Computed values

| crystal | system | method | remark | core-level In 3d binding-energy shift (relative to its element's mean in the defect-free film) [eV] |
|---|---|---|---|---|
| InGaZnO4 in a low-density amorphous state at 5.53 g/cm³ | In atom (neighbours O at 2.07, 2.09, 2.10, 2.14 and 2.20 Å; nearest metal In at 3.27 Å), pristine, quenched model 8 | LAK ΔSCF on r2SCAN geometries | not checked against measurements; a learned potential made the glass | -0.03 |